Calculated properties

* a-InGaZnO₄ model prepared by cooling at 3 K/ps, In atom (bonded to 5 O; to 6 O without the defect; 2.69 Å from the defect) at an O vacancy holding one H (charge +1; as H on metal; the missing O was bonded to 3 In and 1 Zn; nearest metals Zn at 2.0 Å, In at 2.0 Å, In at 2.7 Å, In at 3.1 Å and Ga at 3.3 Å): HSE06 on r²SCAN geometries (remark: such values missed their lab check, which had only other elements; a learned potential made the glass) ¹¹⁵In quadrupolar coupling constant C_Q -136 MHz